PBEsol predicts that a neutral Na-on-K antisite in KNa4Ba (P-6m2) (36-atom cell) has a density of states within about 0.4 eV of the Fermi level of 0.753 states/eV per atom.
PW91 predicts that the LaSi₂TaO₈(100) surface (I4̄m2, no. 119) (3.4 Å film) has a theoretical band gap of 1.66 eV.
PBEsol predicts that the bcc iron(111) surface (4.0 Å film) has a mean distance to the nearest neighbour of 2.288 Å, a distance between the film's outermost nuclei of 3.044 Å and a shortest distance between two atoms of 2.260 Å.
PBE+U gives the neutral Bi vacancy in tetragonal zircon bismuth vanadate (I4₁/amd, no. 141) (36-atom cell) a net spin moment of the cell of 2.922 μB and a largest spin moment on one atom of 0.374 μB.
PBE gives the HfSiC₂(112̄0) surface (P3m1, no. 156) (6.6 Å film) an ionization energy of 4.00 eV.
AM05 gives neutral Cu at an interstitial site in KMgP (Cmme, no. 67) (under -4.5% of biaxial strain in the (110) plane (on the ordered crystal's own axes), 24-atom cell) a largest spin moment on one atom of 0.219 μB.
PBEsol gives PtNiGe2 (P21/m) an energy of formation of -0.45 eV/atom.
PBEsol gives the LiAgCl₂(112̄0) surface (R3m, no. 160) (6.0 Å film) a mean distance to the nearest neighbour of 2.358 Å, a distance between the film's outermost nuclei of 4.520 Å and a shortest distance between two atoms of 2.290 Å.